[rev-vdW-DF2] EtCpH* on Ir(100), EtCpH: 1-ethylcyclopentadiene: shortest C–Ir bond length between adsorbate and surface = 2.14 Å, longest intra-adsorbate C-C bond length = 1.54 Å